First-principles data

According to DFT (r2SCAN), YPd5Ag2 (space group I4/mmm) has an elastic modulus c11 of 178 GPa, an elastic modulus c12 of 102 GPa, an elastic modulus c13 of 125 GPa, an elastic modulus c33 of 167 GPa, an elastic modulus c44 of 72.8 GPa and an elastic modulus c66 of 55.5 GPa.